NbNi2Si2 (I4/mmm) was studied in HSEsol, where its volume per atom equals 12 Å3/atom.
Ti4TaRu3Al2 (P4mm) was studied in MACE-MPA-0 (machine-learned potential), where its lowest Γ-point phonon frequency excluding acoustic modes (imaginary reported as negative) equals 57.44 cm^-1.
Within DFT (r2SCAN), BaSr3O4 (Pm-3m) (+1% biaxial strain in the (001) plane) is found to have a lowest Γ-point phonon frequency excluding acoustic modes (imaginary reported as negative) of 79.50 cm^-1.
Within r2SCAN+SOC, Nb2CuCS2 (P3m1) is found to have a N(E) within ~0.2 eV of EF of 0.247 states/eV per atom.